crystal & symmetry & functional & net spin moment [μB/atom] \\
\hline
Cu2GaAlSe4 & #82 & HSE06 hybrid DFT & 0.00 \\